Computed values

Crystal & Symmetry & System & Theory & Result \\
\hline
rock-salt TiN & Fm-3m & - & DFT-LDA & density of states within about 0.2 eV of the Fermi level 0.422 states/eV per atom; mean Fermi velocity 7.052 10⁵ m/s \\
Ag2CuAl & P3m1, no. 156 & ε_[11-20] = +0.8%, uniaxial & GGA-PBEsol & density of states within about 0.2 eV of the Fermi level 0.205 states/eV per atom; energy relative to the unstrained cell 0.388 meV/atom; uniaxial stress, positive in tension 0.920 GPa \\